Compound; Space group; Theory; Mean electron mass [m_e]
Ca2Tc3O8; C2/m, monoclinic; r²SCAN; 12.00
C14H13ClN2PdS; P-1, triclinic; r2SCAN+rVV10; 12.00
Ac2TiP2N6; R-3m, rhombohedral; r²SCAN; 1.30
Ba5P2OS; Cmc2_1, orthorhombic; r2SCAN+rVV10; 0.40
RbAuS3; C2/c, monoclinic; r2SCAN+rVV10; 0.77
Cu2SnF8; C2/m; r²SCAN; 3.40
C10H10F6N2O4; P2_1/c, monoclinic; r2SCAN+rVV10; 6.40
CsAgLaBr6; C2, monoclinic; r2SCAN+rVV10; 38.00
Rb4AgCu3F12; I4/mmm, tetragonal; r²SCAN; 1.80
MgZn4Co6O16; Cm, monoclinic; r2SCAN+U; 2.80
NaTi4O8; P-1; r2SCAN+U; 10.00
RbBaRhF6; F-43m, cubic; r²SCAN; 2.50